Computed values

crystal	symmetry	functional	volume [Å³ per atom]
RbAgSnBi2	P3m1	DFT (r2SCAN)	35.5
Ag$_{4}$RuO$_{5}$	P$\bar{1}$	DFT (r2SCAN)	14.0